DFT results

[HSE06+D3] CdGa2SnP4 [#7]: computed direct band gap = 1.69 eV, computed electronic band gap Eg with SOC included = 1.67 eV, mass density = 4.68 g cm⁻³, ΔE vs. competing phases = 21 meV/atom
[HSE06] Y2Zr2O7 [#227]: computed direct band gap = 4.46 eV